First-principles data

Task: estimate the AM05 result for FeCo2Si (space group Fm-3m).
Answer: mean atomic volume 11 Å³/atom

Q: What does r2SCAN give for Y2RbCsO4 (space group P-6m2)?
A: The density is 5.379 g/cm3, the mean NN distance is 2.488 Å, the lattice constant a is 3.508 Å, the cell parameter along the c axis is 13.33 Å and the average distance from the Y site to its 6 nearest neighbors is 2.321 Å.